Rb3InP2 in P-1 by r2SCAN+rVV10 => formation energy -0.50 eV/atom
Cr6Ti7 in C2/m by r2SCAN meta-GGA => largest spin moment within a sphere 2.27 μB
ULa3Cs4Se8 in R-3m by r2SCAN+rVV10 => electron density of states mass 1.1 m_e, effective density of conduction states at 300 K 2.8e+19 per cm³, distance to the next conduction band of its spin 0.00 eV, hole density of states mass 16 m_e, effective density of valence states at 300 K 1.7e+21 per cm³, distance to the next valence band of its spin 0.00 eV
Pt10YSr in Pmmm by r2SCAN meta-GGA => nearest neighbours (Pt–Pt) 2.66 Å, nearest neighbours (Y–Pt) 3.04 Å, nearest neighbours (Sr–Pt) 3.14 Å